Calculated properties

NbRuCoTi (F-43m) by PET-OMat-S (machine-learned potential) (remark: not the ground state) => shear modulus (Hill average) 53.93 GPa, Young's modulus (Hill average) 147.9 GPa, elastic constant C11 247.0 GPa, elastic constant C12 163.8 GPa, elastic constant C44 64.14 GPa, Poisson's ratio (Hill average) 0.371
Cr2O5Sr (P21/m) by PBEsol+DMFT => largest lasting moment of a d shell in the paramagnet 1.916 μB, largest instantaneous moment of a d shell 2.289 μB
CoHg4Y5 (P4/mmm), 0.5 GPa by HSE03 => calculated band gap 0.0 eV
CoMnV6 (Cmmm), (010) biaxial strain, ε_∥ = +1.5%, ε_⊥ = 0 by r2SCAN => density of states within about 0.4 eV of the Fermi level 0.903 states/eV per atom, energy relative to the unstrained cell 9.002 meV/atom, mean in-plane stress, positive in tension 7.430 GPa
Mg2Cd3ZnS6 (P2/m), -3% uniaxial strain along [001] by r2SCAN => energy relative to the unstrained cell 5.717 meV/atom, uniaxial stress, positive in tension -2.711 GPa
VTe2 (P63mc), at 2 GPa by LDA => calculated band gap 0.0 eV
Ba2HfMoO6 (Fm-3m) by PBEsol+SOC => density of states within about 0.2 eV of the Fermi level 0.435 states/eV per atom
Ga7Pd2Sc (I4/mmm) by PBEsol => formation energy -0.5 eV per atom
AsNi6Ti (P4/mmm) by HSE06 (remark: doubtful: it includes the strain energy of another functional's geometry) => formation energy -0.3 eV per atom
CS2 (P42/mnm), at 0.5 GPa by TM (remark: doubtful) => hole mass (harmonic mean over directions) 1.046 m_e
gallium bismuthide (P2/m) by r2SCAN => density of states within about 0.2 eV of the Fermi level 0.464 states/eV per atom, mean Fermi velocity 10.19 10⁵ m/s
Lu2Pd3Si4Zn (P-4m2) by HSE06 => volume 17 Å³ per atom
Cr4Ga3Nb (I4/mmm) by PET-OMat-S (machine-learned potential) => volume 14 Å³ per atom
NbCu2Al (P4/mmm) by PBEsol (remark: without LO-TO splitting) => highest zone-center phonon frequency 296 cm⁻¹
Ca2LiZn3Al4 (P-4m2) by r2SCAN+rVV10 => formation energy -0.2 eV per atom
zinc metasilicate (Pnma) by rigid-ion Morse (force field) (remark: without LO-TO splitting) => highest zone-center phonon frequency 938 cm⁻¹
Al7Nb2Ni2Ta (Cm) by AM05 => calculated band gap 0.0 eV
MoMn2Al5 (I4/mmm), -4.5% uniaxial strain along [100], other dimensions held by SCAN+rVV10 => net magnetic moment 0.6 μB per atom
ordered Hf0.5Ti0.5Nb0.5Ta0.5C2 (P-1), (100)-plane biaxial strain: -0.8% by BEEF-vdW => density of states within about 0.4 eV of the Fermi level 0.294 states/eV per atom
CdHgSSe (P3m1), -0.8% biaxial strain in the (0001) plane by PBEsol+D3(BJ) (remark: without LO-TO splitting) => highest zone-center phonon frequency 276 cm⁻¹
Co3Pd2Ge3 (P3m1), on the lattice of Co3Pd2Ni3 by PBEsol => net magnetic moment 0.2 μB per atom
Lu2TaNbO8 (P2), on the lattice of Gd2TaNbO8 by PBEsol => calculated smallest direct gap 3.736 eV
CoC4N2H4F2 (Cmmm) by PBEsol+DMFT (remark: not the ground state) => largest lasting moment of a d shell in the paramagnet 2.899 μB, largest instantaneous moment of a d shell 2.923 μB
NbCr3Al2C2 (P3m1), -1% biaxial strain in the (0001) plane by rMS-RPBEl (remark: doubtful: the average over energy may be far from the value at the Fermi level itself, and can even change the other way) => density of states within about 0.2 eV of the Fermi level 0.615 states/eV per atom